Calculated properties

formula	system	theory	remark	QCC C_Q for In-115 [MHz]
a-InGaZnO$_4$ at a low density of 5.53 g/cm³	In atom (bonded to 5 O at 2.09 to 2.16 Å), melt-quench model no. 4, without defects	HSE06 on r²SCAN geometries	such values missed their lab check, which had only other elements; a learned potential made the glass	229